Formula  System  Functional  Remark  Activation energy for molecular desorption from the Arrhenius equation at 250 °C [eV]  log10 of the attempt frequency for molecular desorption in s⁻¹ at 250 °C  log10(k_des/s⁻¹) for molecular desorption at 150 °C  log10(k_des/s⁻¹) for molecular desorption at 250 °C  log10(k_des/s⁻¹) for molecular desorption at 350 °C  log10(k_des/s⁻¹) for molecular desorption at 450 °C
methylated amorphous SiO2 (a model of SiOCH), with 2.8 Si-CH3 and 1.4 OH per nm²  methanethiol adsorbed, 1.45 nm² cell  transition-state theory on r2SCAN+rVV10  not checked against measurements; one patch of a glass that a learned potential made; the slab may have a lower form  0.43  15.5  10.3  11.4  12.0  12.5